ScMgAl2 (P4/mmm), (100) surface plane | r²SCAN | surface energy 1.31 J/m2
Lu2CdO4 (Fd-3m), (100) surface plane | r²SCAN | surface energy 1.21 J/m2
TaVCo (Amm2), (102) surface plane | r²SCAN | surface energy 2.99 J/m2
NaCl-type SnAs, (100) surface plane | r2SCAN+rVV10 | surface energy 0.56 J/m2
Al3SiCN3 (Pm), (010) surface plane | r²SCAN | surface energy 2.67 J/m2
ZrMoO4 (I41/amd), (101) surface plane | r²SCAN (remark: perhaps lowered by a distortion) | surface energy 1.24 J/m2
FePd6Au (P4/mmm), (113) surface plane | r²SCAN | surface energy 1.58 J/m2
Sr2NiGe3 (Fmmm), (111) surface plane, another cut, no spin | GGA-PBEsol | surface energy 0.91 J/m2
G-phase Hf6Co16Ge7, (311) surface plane | r²SCAN | surface energy 2.32 J/m2
Nb5Si4 (P41212), (210) surface | r²SCAN | surface energy 1.99 J/m2
GaSb15Br48 (Cm), (22-1) surface plane | r2SCAN+rVV10 | surface energy 0.16 J/m2
YIrSi3 (I4mm), (101) surface plane | r²SCAN | surface energy 1.37 J/m2
B33 ZrNi (Cmcm), (010) surface, no spin | r2SCAN+rVV10 | surface energy 1.88 J/m2
CaAu2In (Fm-3m), (331) surface plane | r2SCAN+rVV10 | surface energy 0.95 J/m2
PrMg2Ni7Al2 (R-3m), (10-11) surface plane, no spin | r²SCAN | surface energy 1.50 J/m2
Ti2NbMo2 (R-3m), (01-12) surface plane | r²SCAN | surface energy 2.59 J/m2
Ge2P2Se5 (P-3m1), (11-22) surface plane | r2SCAN+rVV10 (remark: perhaps lowered by a distortion) | surface energy 0.22 J/m2
Rb2SbBr5 (I4mm), (111) surface | r2SCAN+rVV10 | surface energy 0.20 J/m2
Mg2AsN3 (Cmc21), (010) surface plane | r2SCAN+rVV10 | surface energy 1.68 J/m2
MoCo (R-3m), (10-11) surface plane | r²SCAN | surface energy 2.96 J/m2
GaS (R-3m), (0001) surface | r2SCAN+rVV10 | surface energy 0.13 J/m2
Cu3GaS4 (I-42m), (111) surface plane | r²SCAN | surface energy 0.63 J/m2
PbIBr (Pnma), (301) surface plane | r2SCAN+rVV10 | surface energy 0.24 J/m2
ordered GaAs0.75P0.25 (P-43m), (210) surface plane | r²SCAN (remark: may be polar) | surface energy 1.06 J/m2